Within PBEsol + Landauer transport, the W-decorated Σ9 (114)[1-10] symmetric tilt grain boundary in bcc Mo (substituting for Mo, 4.75 solute atoms per nm²) (remark: the same calculation in r2SCAN missed its lab check on pure metals' clean boundaries; the solute hardly binds there; the solute's site lies off the boundary plane; may not be converged) is found to have a specific resistance added to the clean boundary's of 0.027 fΩ m², a specific resistance of 0.866 fΩ m², a mean electron reflection probability of 52.3 % and a Landauer conductance per area of 0.6042 ×10¹⁵ S/m².
An In atom (neighbours O at 2.13, 2.17, 2.19, 2.20 and 2.26 Å; H at 1.97 Å; nearest metal Zn at 3.14 Å; 1.97 Å from the defect) at an O vacancy holding one H (charge +1; as H on metal; the missing O was bonded to 3 In and 1 Ga; nearest metals In at 2.1 Å, In at 2.2 Å, Ga at 2.3 Å, In at 2.3 Å and Ga at 3.3 Å) in a-InGaZnO4 was studied in LAK ΔSCF on r2SCAN geometries (remark: not checked against measurements; a learned potential made the glass; without the cell's charged background, about 0.2 eV higher per unit of positive charge), where its core-level In 3d binding-energy shift (relative to its element's mean in the defect-free film) equals 0.09 eV.
Within PBE0-D3(BJ), the gas-phase reaction Hf(OMe)4(OH2) → Hf(OMe)4 + H2O (remark: not checked against measurements) is found to have a bond dissociation enthalpy at 298 K of 39.4 kJ/mol and a reaction entropy at 298 K and 1 bar of 134 J/(mol K).
interstitial H in amorphous Ga-Zn oxide (Ga:Zn = 5:1) (mean over samples) was studied in HSE06 + transition-state theory with r2SCAN prefactors (remark: a learned potential made the glass; the activation energy is too high, to judge by measurements), where its log10 of the defect's diffusivity in cm²/s (at 100 °C, Fermi level at the conduction band minimum, with trapping at charge -1) equals -19.5, its log10 of the defect's diffusivity in cm²/s (at 200 °C, Fermi level at the conduction band minimum, with trapping at charge -1) equals -15.6, its log10 of the defect's diffusivity in cm²/s (at 300 °C, Fermi level at the conduction band minimum, with trapping at charge -1) equals -13.1 and its log10 of the defect's diffusivity in cm²/s (at 400 °C, Fermi level at the conduction band minimum, with trapping at charge -1) equals -11.3.
Within r2SCAN+rVV10, a single Zn adatom on free-standing monolayer h-BN with an H-terminated six-atom ring vacancy (6 rim atoms, one H each) (remark: not checked against measurements) is found to have a barrier to pass through the sheet from where it lands of 1.47 eV.
Within r2SCAN+rVV10//rev-vdW-DF2, C2H4 on (110)-oriented tetragonal MoSi2 with a mixed Mo/Si terminating layer (remark: the same calculation in rev-vdW-DF2 missed its lab check) is found to have an adsorption energy (negative if bound) of -1.44 eV and a formation energy (against CH4(g) and H2(g)) of 1.18 eV.
gaseous NC4H8 (name: the neutral radical of the pyrrolidino ligand) was studied in r2SCAN-D4//ωB97X-D3(BJ) (remark: this method's mean absolute error is over its lab check's limit), where its adiabatic electron affinity equals 0.45 eV.
Within HSE06, osmium at the silicon position in beta-Si3N4 in P63/m (net spin 1 μB at charge -1 and 0 μB at charge -2, in a metastable form at charge -1) (remark: one charge is never the lowest (negative U); the spin is unsure; such barriers missed their lab check, and real ones can be far lower) is found to have a Marcus capture barrier (hole capture at charge -2) of 0.47 eV.